Calculated properties

When the gas-phase dissociative ionization e⁻ + AlH(OMe) → AlH⁺ + OCH3 + 2 e⁻ is calculated with CCSD(T)//ωB97X-D3(BJ) (remark: not checked against measurements), the thermochemical threshold at 0 K is 11.73 eV.

When the gas-phase dissociative electron attachment e⁻ + GaMe2(SiCl3) → GaMe(SiCl3) + CH3⁻ is calculated with B2GP-PLYP-D3(BJ)//ωB97X-D3(BJ) (remark: not checked against measurements), the thermochemical threshold at 0 K is 3.16 eV.

We ran r2SCAN-D4//ωB97X-D3(BJ) on the gas-phase dissociative ionization e⁻ + HMe-amd → CH3NHCNCH3 + CH3⁺ + 2 e⁻ (parent molecule: N,N'-dimethylacetamidine) and found that its thermochemical threshold at 0 K is 13.62 eV.

When the reaction TeH(NCO)(g) + e⁻ → TeH⁺(g) + NCO(g) + 2e⁻ is calculated with r2SCAN-D4//ωB97X-D3(BJ) (remark: not checked against measurements), the thermochemical threshold at 0 K is 11.37 eV.

We ran ωB97M-V//ωB97X-D3(BJ) on the gas-phase dissociative electron attachment e⁻ + TaF5(OMe2) → TaF4(OMe2)⁻ (as loosely held pieces) + F (remark: not checked against measurements) and found that its thermochemical threshold at 0 K is 4.92 eV.

We ran r2SCAN-D4//ωB97X-D3(BJ) on the gas-phase dissociative electron attachment e⁻ + Sn(iPr)(NMe2)3 → Sn(iPr)(NMe2)2⁻ + NMe2 (remark: not checked against measurements) and found that its thermochemical threshold at 0 K is 0.21 eV.

We ran CCSD(T)//ωB97X-D3(BJ) on dissociative ionization of gaseous PFCl2 into PFCl + Cl⁺ + 2 e⁻ by electron impact (remark: not checked against measurements) and found that its thermochemical threshold at 0 K is 16.34 eV.

When the gas-phase dissociative electron attachment e⁻ + CH2FBr → CH2Br + F⁻ is calculated with r2SCAN-D4//ωB97X-D3(BJ) (remark: not checked against measurements), the thermochemical threshold at 0 K is 1.24 eV.

When the ionizing electron–Mo(CO)4(OH2) collision producing Mo(CO)3(OH2) + CO⁺ + 2e in the gas phase is calculated with r2SCAN-D4//ωB97X-D3(BJ) (remark: not checked against measurements), the thermochemical threshold at 0 K is 15.54 eV.

We ran CCSD(T)//ωB97X-D3(BJ) on the gas-phase dissociative electron attachment e⁻ + CF2=CFCH=CH2 → CH2CCFCF2⁻ + H (parent molecule: 1,1,2-trifluoro-1,3-butadiene) (remark: not checked against measurements) and found that its thermochemical threshold at 0 K is 3.03 eV.

We ran ωB97M-V//ωB97X-D3(BJ) on the gas-phase dissociative electron attachment e⁻ + TiMeF2 → TiMeF + F⁻ (remark: not checked against measurements) and found that its thermochemical threshold at 0 K is 3.07 eV.

When the gas-phase ion-pair formation e⁻ + Re(NMe2) → Re⁺ + NMe2⁻ + e⁻ is calculated with CCSD(T)//ωB97X-D3(BJ) (remark: not checked against measurements), the thermochemical threshold at 0 K is 9.32 eV.